First-principles data

formula  symmetry  system  theory  remark  result
monoclinic barium divanadate  C2/m, No. 12  Y_Ba, 16.7% Y  r2SCAN meta-GGA  -  net spin moment of the cell 1 μB; largest spin moment on one atom 0.188 μB
trigonal TiNb2Ru3  P-3m1, No. 164  -  r2SCAN meta-GGA  -  density of states within about 0.2 eV of the Fermi level 1.253 states/eV per atom
triclinic BaCu2Sb2Se6  P-1, No. 2  neutral V_Se (next to 1 Cu and 2 Sb), 33-atom cell, from the pure elements  HSE06 hybrid DFT  doubtful: it includes the strain energy of another functional's geometry  formation energy 1.2 eV
monoclinic Ti5C3Si2  C2/m, No. 12  -  HSE06 hybrid DFT  -  density of states within about 0.4 eV of the Fermi level 0.274 states/eV per atom